First-principles data

Q: What does rev-vdW-DF2 give for the ZnF/Ru(0001) adsorption system?
A: The closest Zn(ads)–Ru(surf) contact is 2.66 angstrom and the d(Zn–F) in the adsorbate is 1.77 angstrom.